Calculated properties

Task: estimate the HSE06 + SOC result for hole carriers in C16H6O8Pb2 (C2/m).
Answer: peak τ-scaled power factor σS²/τ at 300 K 8.8 ×10¹⁰ W/(m K² s), peak τ-scaled power factor σS²/τ at 600 K 13 ×10¹⁰ W/(m K² s) and peak τ-scaled power factor σS²/τ at 900 K 15 ×10¹⁰ W/(m K² s)

Task: estimate the r2SCAN + SOC result for CB electrons in Al2As4CaSr2 (C2/m) (remark: The undoped crystal's own electrons and holes change the coefficient by 10 μV/K or more up to 10¹⁸ per cm³ at 600 K and up to 10¹⁹ at 900 K, and the second set's often at heavier doping and lower temperature too. Those values hang on the gap, and on giving electrons and holes the same relaxation time. r2SCAN usually makes a gap too narrow. HSE06 gives these bands a gap of 0.78 eV).
Answer: (PF/τ)_max (300 K, abs(S) ≥ 100 μV/K) 4.9 ×10¹⁰ W/(m K² s) and (PF/τ)_max (600 K, abs(S) ≥ 100 μV/K) 18 ×10¹⁰ W/(m K² s)

Q: What does HSE06 give for hole carriers in AgErSn (P63mc)?
A: The peak τ-scaled power factor σS²/τ at 300 K is 0.27 ×10¹⁰ W/(m K² s), the peak τ-scaled power factor σS²/τ at 600 K is 0.81 ×10¹⁰ W/(m K² s) and the peak τ-scaled power factor σS²/τ at 900 K is 1.4 ×10¹⁰ W/(m K² s).

Q: What does r2SCAN + SOC give for hole carriers in B2BaIr2 (I4/mmm) (remark: The undoped crystal's own electrons and holes change the coefficient by 10 μV/K or more up to 10²¹ per cm³ at 300 K, up to 10²¹ at 600 K and up to 10²¹ at 900 K, and the second set's often at heavier doping and lower temperature too. Those values hang on the overlap, and on giving electrons and holes the same relaxation time. r2SCAN can close a real gap. HSE06 gives these bands no gap)?
A: The peak τ-scaled power factor σS²/τ at 300 K is 0.55 ×10¹⁰ W/(m K² s), the peak τ-scaled power factor σS²/τ at 600 K is 1.9 ×10¹⁰ W/(m K² s) and the peak τ-scaled power factor σS²/τ at 900 K is 3.3 ×10¹⁰ W/(m K² s).